| Formula | System | Method | Remark | Result |
|---|---|---|---|---|
| a-HfO$_{2}$ (6.7 OH/nm²) | reaction O-H* + HfCl4 → O-HfCl3* + HCl at a full inhibitor layer of 1,2-ethanedithiol (bound by ethanedithiol + OH* → C2H5S2* + H2O; 3.3 per nm²), less one molecule per cell,, supercell area of 1.19 nm² | HSE06-D3(BJ)//r2SCAN+rVV10 | not checked against measurements; one patch of a glass that a learned potential made | overall reaction energy, separated reactants to separated products -0.82 eV |
| bare W(110) | bis(ethylbenzene)molybdenum adsorbed on a full inhibitor layer of aniline (bound by aniline → C6H6N* + ½ H2; 2.7 per nm²), less one molecule per cell,, 1.48 nm² cell | optB88-vdW//r2SCAN+rVV10 | not checked against measurements; a structure isn't fully relaxed; crowded by its periodic images | E$_{ads}$ of the molecule (negative = bound) -1.20 eV |
| methylated amorphous SiO$_{2}$ as a model for SiOCH, with 2.8 Si–CH$_{3}$ nm⁻² and 1.4 OH nm⁻² | bis(acetylacetonato)dicarbonylruthenium adsorbed on a full inhibitor layer of acetic acid (bound by AcOH + OH* → C2H3O2* + H2O; 0.7 per nm²), 1.45 nm² surface unit cell, gas-phase pressure of 10 Pa | transition-state theory on HSE06-D3(BJ)//r2SCAN+rVV10 | not checked against measurements; crowded by its periodic images; one patch of a glass that a learned potential made; the slab may have a lower form; with estimated vibrations | log10 θ$_{mol}$,eq (fractional, non-reactive) at 250 °C -5.4 |
| clean (100)-oriented TiN surface | tricarbonyl(trimethylenemethane)ruthenium adsorbed on a full inhibitor layer of butanoic acid (bound by nPrCOOH → C4H7O2* + ½ H2; 5.6 per nm²), less one molecule per cell,, 1.78 nm² surface unit cell, gas-phase pressure of 10 Pa | transition-state theory on r2SCAN+rVV10 | not checked against measurements; its electronic state is in doubt; with estimated vibrations | log10 θ$_{mol}$,eq (fractional, non-reactive) at 250 °C -10.7 |
| bare Cu(111) | reaction TiI4 → TiI3* + I* at a full inhibitor layer of butanethiol (bound by BuSH → C4H9S* + ½ H2; 6.1 per nm²), 1.48 nm² cell, gas at 10 Pa | transition-state theory on optB88-vdW//r2SCAN+rVV10 | not checked against measurements; a surface atom is drawn up, over an unknown barrier; from a constrained structure, not a true saddle; its electronic state is in doubt; with estimated vibrations | base-10 logarithm of the unimolecular rate constant from the adsorbed state in s⁻¹ at 400 °C -7.5 |
| bare Ru(0001) | reaction [C3H5O]* + Ru(tmm)(CO)3 → [C3H5O]Ru(tmm)(CO)2* + CO (Ru(tmm)(CO)3 = tricarbonyl(trimethylenemethane)ruthenium) at a full inhibitor layer of acetone (bound by acetone → C3H5O* + ½ H2; 4.4 per nm²), 1.57 nm² cell, gas at 10 Pa | transition-state theory on rev-vdW-DF2//r2SCAN+rVV10 | not checked against measurements; from a constrained structure, not a true saddle; with estimated vibrations | base-10 logarithm of the unimolecular rate constant from the adsorbed state in s⁻¹ at 250 °C -9.4 |